{"compound": "Eu2ZnH6", "space_group": "P-3m1", "method": "LDA+U", "DOS within ~0.2 eV of EF [states/eV per atom]": 0.010, "maximum spin magnetic moment on a single atom [μ_B]": 6.733}
{"compound": "Ir2Sn2SeS", "space_group": "Pc", "system": "biaxially strained by +2.4% in the (010) plane", "method": "DFT (r2SCAN)", "remark": "doubtful", "direction-averaged hole mass mh (harmonic mean) [m₀]": 0.297}